According to GW (G0W0 from HSE06), 3R-MoSSe (ε_biax = -1.5% in the (0001) plane) has a calculated smallest direct gap of 2.347 eV.

At the rMS-RPBEl level, SnGe4Si in Imm2 (at 4.5 GPa) shows a calculated smallest direct gap of 0.304 eV.

At the DFT-PBEsol level, Na2TlInF6 in R3 (+1.5% shear strain between [0001] and [11-20]) shows a calculated smallest direct gap of 4.062 eV.

At the GW (G0W0 from HSE06) level, ZnGaSbTe in R3m shows a calculated smallest direct gap of 1.623 eV.

At the SCAN level, LiAuH2 (lithium gold hydride) in R-3m (+1.5% uniaxial strain parallel to [0001]) shows a calculated smallest direct gap of 0.672 eV.

According to MN15, MgZn2SeTe2 in Imm2 (+4.5% shear deformation between [100] and [010]) has a calculated smallest direct gap of 3.451 eV.

At the AM05 level, Cs3Ta2NbO9 in Cmmm shows a calculated smallest direct gap of 1.601 eV.

According to DFT-PBEsol, OsGa3 intermetallic in P4_2/mnm (at 9 GPa) has a calculated smallest direct gap of 0.860 eV.

According to DFT-HSE06, gallium(III) oxide in R-3 (at 6 GPa) has a calculated smallest direct gap of 5.111 eV. Measurements on Ga2O3 (β, C2/m) at ambient pressure find a smallest direct gap of 4.9 eV (ARPES).

At the revPBE0 level, Al4Se3S3 in Cm (+0.5% uniaxial strain along [001]) shows a calculated smallest direct gap of 3.249 eV.

At the HISS level, MgBeZn2Te4 (magnesium beryllium zinc telluride) in R3m (ε_biax = -2.4% in the (10-10) plane) shows a calculated smallest direct gap of 3.019 eV, an energy relative to the unstrained cell of 10.01 meV/atom and a mean in-plane stress, positive in tension of -2.421 GPa.

According to DFT-PBEsol, MgHfIrAl intermetallic in F-43m has a calculated smallest direct gap of 1.336 eV.

At the QSGW level, Ti2CN4 in P-3m1 shows a calculated smallest direct gap of 2.891 eV.

According to RS-DDH, Rb2LiIrI6 in P-3m1 has a calculated smallest direct gap of 3.735 eV.

According to DD-RSH-CAM, ZnGaAsS in R3m has a calculated smallest direct gap of 2.058 eV.

At the DFT-HSE06 level, AlBN2 in P-4m2 shows a calculated smallest direct gap of 4.448 eV.